DFT results

With DFT (PBEsol), we obtain for a (111) slab of rubidium palladium fluoride Rb₂PdF₆ [#225] (4.9 Å thick film) an E_vac − E_VBM of 6.8 eV. With r²SCAN+SOC, we obtain for Ga₃BN₂P₂(112̄0) [#156] (6.7 Å thick film) an E_vac − E_VBM of 5.4 eV.